orthorhombic Mg6GaAl (Amm2, orthorhombic) by r²SCAN+rVV10 -> volume per atom 20.4 Å^3/atom
L12 CrPd3 (Pm-3m, cubic) by HSE06 hybrid DFT (remark: not the ground state) -> volume per atom 15.0 Å^3/atom